First-principles data

formula, space group, system, method, DOS near E_F (about ±0.2 eV) [states/eV per atom], DOS spin polarization near E_F [%], max. atomic spin moment m_s [μB]
Co₆Hf₂B, "Fm3̄m, No. 225", "biaxial ε_∥ = -1.5%, (001) plane", SCAN, 0.259, -84.00, 0.730